First-principles data

When CNb (No. 187) (in the NbN lattice) is calculated with SevenNet-l3i5 (machine-learned potential), the lowest optical-branch frequency at the BZ center (negative for an imaginary mode) is 493.6 1/cm.
When hcp Zn (under an applied pressure of 15 GPa) is calculated with BLYP, the product of resistivity and electron mean free path in the ab plane is 10.09 10⁻¹⁶ Ω m² and the ρλ along the c-axis is 7.704 10⁻¹⁶ Ω m².